According to DFT-HSE06, an As$_{Si}$ center (site 2 of 2) in 4H-SiC (P6$_{3}$mc, #186) (sublattice concentration 1/16) (remark: doubtful: it includes the strain energy of another functional's geometry) has a substitution energy E$_{sub}$ of 3.87 eV.

At the OFR2 level, a Pt$_{Pd}$ center in Al$_{8}$Pd$_{4}$Sr (C2/m, #12) (sublattice concentration 1/8) (remark: doubtful: it includes the strain energy of another functional's geometry) shows a substitution energy E$_{sub}$ of -0.46 eV.